HSE06 hybrid DFT run on carbon (C) (Fd-3m, cubic), sulfur–vacancy pair, charge -1, spin 1/2, about D3d symmetry, nucleus: C with 4 C at 1.54 to 1.56 Å, 3.13 Å from the atom with the most spin, mean of 6 alike finished: principal ¹³C hyperfine coupling constant of smallest magnitude = 6.51 MHz, ¹³C hyperfine principal value A2 (intermediate in magnitude) = 6.73 MHz, largest-magnitude principal value of the ¹³C hyperfine tensor = 12.8 MHz, part of the ¹³C hyperfine constant a_iso due to core-electron spin polarization = -1.45 MHz
HSE06 hybrid DFT run on 4H-SiC (P63mc), Ga on Si's site next to Sc on Si's site, 4H polytype, charge -1, spin 1/2, on the hexagonal site of Si and the quasi-cubic site of Si, about Cs symmetry, nucleus: C with 3 Si at 1.84 to 1.85 Å and 1 Ga at 1.98 Å, 3.11 Å from the atom with the most spin, mean of 2 alike finished: principal ¹³C hyperfine coupling constant of smallest magnitude = 1.21 MHz, ¹³C hyperfine principal value A2 (intermediate in magnitude) = 1.41 MHz, largest-magnitude principal value of the ¹³C hyperfine tensor = 11.2 MHz, part of the ¹³C hyperfine constant a_iso due to core-electron spin polarization = -3.47 MHz